Computed values

r²SCAN+rVV10 run on TiN (100), bare, trimethylaluminium adsorbed, 1.16 nm² cell finished: change in the surface-normal dipole moment per cell on adsorption, positive if its positive end is on the vacuum side = -0.21 e Å, work function change upon adsorption = 0.29 eV, zero-point energy (ZPE) contribution to the adsorption energy = 0.08 eV, harmonic adsorption entropy at 250 °C and 1 bar = -213 J/(mol K)